Simulation summary

Task: estimate the PBEsol+DMFT result for Mo₃TeS₈ (R3̄m).
Answer: largest long-lived d-shell local moment in the paramagnetic state 0.966 μ_B, instantaneous d-shell moment (maximum over sites) 2.019 μ_B and quasiparticle mass renormalisation 2.132

Task: estimate the RPA@r2SCAN result for lanthanum tin antimonide (LaSn₂Sb) (P4/mmm).
Answer: formation energy from the elements -0.6 eV atom⁻¹

Task: estimate the PBEsol+D3(BJ) result for silicon(IV) oxide (SiO₂) (C2) (-0.8% biaxial strain in the (010) plane).
Answer: calculated energy gap 5.8 eV
Measurements on unstrained SiO2 (phase not stated) find a band gap of 8.6 eV.

Task: estimate the HSE06 result for HfZrPt₄Ni₂ intermetallic (I4/mmm).
Answer: D(E) averaged from about 0.4 eV below to about 0.4 eV above EF 0.197 states/eV per atom, G_VRH 112.6 GPa, polycrystalline Young's modulus (Hill) 290.0 GPa, max. Γ phonon freq. (computed cell) 211.8 1/cm, energy of mixing ΔE_mix (reference states: HfPt₂Ni and ZrPt₂Ni, both in space group P4/mmm) 0.874 meV/atom and Poisson's ratio (Voigt–Reuss–Hill average) 0.288

Q: What does LDA give for InAl₂GaBAs₅ (Cm)?
A: The average volume per atom is 21 Å³ per atom.

Task: estimate the WC result for barium magnesium oxide (BaMg₂O₃) (Immm).
Answer: average volume per atom 13 Å³ per atom

Task: estimate the r2SCAN result for sodium lithium thallium iodide (Na₂LiTlI₄) (Cmmm) (+1% biaxial strain in the (010) plane, other dimensions held).
Answer: lowest optical phonon frequency at Γ (imaginary shown as negative) 33.25 1/cm, relative permittivity εr (electronic contribution, averaged over directions) 3.834 and static refractive index n(0) averaged over directions 1.958

Q: What does HSE06 give for scandium indium gallium nitride (ScInGa₂N₄) (P2/m) (+3% uniaxial strain along [001], other dimensions held)?
A: The calculated energy gap is 1.8 eV.

Task: estimate the LDA result for Sc₃GeO (Pm3̄m) (remark: without LO-TO splitting).
Answer: highest-frequency Γ mode without LO–TO splitting 562 1/cm

Q: What does r2SCAN+SOC give for KNiF₂Cl₂ (P4/mmm)?
A: The calculated energy gap is 0.0 eV.

Task: estimate the rVV10 result for elemental selenium (Se) (C2/m) (at 2 GPa).
Answer: lowest optical phonon frequency at Γ (imaginary shown as negative) 69.39 1/cm

Q: What does HSE06 give for thallium molybdenum oxide (Tl₆MoO₁₂) (R3̄) (remark: doubtful: it includes the strain energy of another functional's geometry)?
A: The formation energy from the elements is -0.9 eV atom⁻¹.